Simulation summary

Ag dissolved interstitially in amorphous silicon nitride SiN:H with 20% H, charge state 0, ground-state site in each structural model, averaged over models by r2SCAN (remark: this method missed its lab check; the glass is a bond-switching model) => first-neighbour distance of the Ag atom 2.34 Å